{"compound": "ordered W0.5Mo0.5", "space_group": "Cmmm, orthorhombic", "system": "(010) facet, 4.5 Å slab", "method": "EAM (force field)", "surface energy [J/m²]": 2.4}
{"compound": "CoAuSi2", "space_group": "Pmc21", "system": "(110) surface, 9.0 Å film", "method": "SevenNet-0 (machine-learned potential)", "surface energy [J/m²]": 0.7}